We ran TPSS on TiNiGeSi (Pm) (+3% uniaxial strain along [100], other dimensions held) and found that its calculated band gap is 0.0 eV.
We ran DFT-PBEsol on TiOsSb (P31m) and found that its calculated band gap is 0.0 eV.